We ran r²SCAN + SOC on electrons in Zn3Te2Se (Cc) and found that its maximum S²σ/τ at room temperature is 1.3 ×10¹⁰ W/(m K² s), its maximum S²σ/τ at 600 K is 6.5 ×10¹⁰ W/(m K² s) and its maximum S²σ/τ at 900 K is 21 ×10¹⁰ W/(m K² s).
We ran r2SCAN meta-GGA on Ir2MgSrSi (P4/nmm) and found that its superconducting Tc (mu* = 0.10) is 0.00 K and its superconducting Tc (mu* = 0.16) is 0.00 K.
We ran r2SCAN meta-GGA on calcium wolframate (CaWO4) (I41/a) (at T = 300 K) and found that its lattice thermal conductivity along the a axis is 2.9 W/m-K, its lattice thermal conductivity κl in the b direction is 2.9 W/m-K and its κph ∥ c is 2.6 W/m-K. In the lab, CaWO4 (I41/a) shows a thermal conductivity of 4.6 W/(m K) (single crystal).
When conduction-band electrons in diantimony trisulfide (Sb2S3) (C2/m) is calculated with r²SCAN + SOC, the maximum S²σ/τ at room temperature is 7.1 ×10¹⁰ W/(m K² s), the maximum S²σ/τ at 600 K is 18 ×10¹⁰ W/(m K² s) and the maximum S²σ/τ at 900 K is 27 ×10¹⁰ W/(m K² s).
When InAuLa (P-62m) is calculated with r2SCAN meta-GGA, the linear strain along a (%) per 1% increase in volume is 0.40 and the per cent change in c-axis length for a unit-cell volume change of 1 per cent is 0.20.
When Pt3Mg2O8 (R-3m) is calculated with r2SCAN meta-GGA, the wavenumber of the most intense infrared band is 579 cm-1, the absolute infrared intensity of the most intense band is 2660 km/mol, the total IR intensity is 6937 km/mol and the frequency of the highest polar LO mode is 675 cm-1.
When AgCsTeS3 (P21/c) is calculated with r²SCAN+rVV10, the max. phonon frequency is 372 cm-1, the maximum ωLO(Γ) is 372 cm-1, the average phonon frequency is 147 cm-1, the ΘD from the first moment of the phonon DOS is 283 K, the widest phononic band gap is 78 cm-1 and the zero-point energy is 27.4 meV/atom.
When Lu2BaS4 (Pnma) (at T = 300 K) is calculated with r2SCAN meta-GGA, the lattice thermal conductivity (kL) is 3.7 W/m-K, the lattice thermal conductivity without isotope scattering is 3.7 W/m-K, the κ_lat (grain size 100 nm) is 2.3 W/m-K, the lattice thermal diffusivity αL is 2.4 mm²/s, the constant-volume heat capacity is 1.57 MJ/(m³ K) and the heat-capacity-weighted mean anharmonic linewidth relative to frequency (%) is 1.6.